Calculated properties

Q: What does optB86b-vdW give for Mg2LaZnP3 (space group P63/mmc)?
A: The harmonic average of the effective mass of holes over crystal directions is 0.250 m₀.

Q: What does OFR2 give for Pt2Mn3 (space group P4/mmm) (remark: not the ground state; doubtful)?
A: The electronic density of states near the Fermi level (within about 0.2 eV) is 0.617 states/eV per atom, the spin polarization near the Fermi level is 16.20 % and the highest spin magnetic moment among all atomic sites is 3.829 μB.